First-principles data

We ran DFT (r2SCAN) on NbMo [No. 74] and found that its distance between nearest molybdenum atoms is 2.74 Å and its first-neighbor distance r(Nb–Mo) is 2.77 Å.
When MgAg$_2$Al [No. 123] is calculated with DFT (r2SCAN), the electric field gradient V$_{zz}$ at Al is 1.17 ×10²¹ V/m², the Al-site field-gradient asymmetry parameter is 0.00, the magnitude of the Al quadrupole coupling constant is 4.15 MHz and the highest-frequency Al NQR line is 1.25 MHz.